DFT results

Compound	Space group	System	Functional	Result	experiment
antifluorite magnesium silicide	-	-	DFT (r2SCAN)	minimum optical phonon frequency ω_min at the Γ point (imaginary modes negative) 266.5 cm^-1; average κL at 300 K 13.00 W m⁻¹ K⁻¹; mean κ_lat of the monoisotopic crystal at T = 300 K 14.13 W m⁻¹ K⁻¹	thermal conductivity = 7.78 W/(m K) (300 K)
tantalum diselenide (TaSe2)	R-3m, #166	+3.38% [1-100]/[11-20] shear strain	HSE06+D3(BJ)	minimum optical phonon frequency ω_min at the Γ point (imaginary modes negative) 156.0 cm^-1	-
Na4Au2PBi	Amm2	-	GW (G0W0 from r²SCAN)	calculated smallest valence-to-conduction band gap at the same k-point 0.742 eV	-
Li2HgBr4	I-42m, #121	-	DFT-PBEsol	volume per atom 28 Å³/atom	-